1. adsorbed cyclo[C(C(CH)(CH$_3$))CHCHC(CH$_3$)CHCH] on the Ru(0001) surface: r2SCAN+rVV10//rev-vdW-DF2 (remark: the same calculation in rev-vdW-DF2 missed its lab check) formation energy relative to CH$_4$(g) and H$_2$(g) 7.24 eV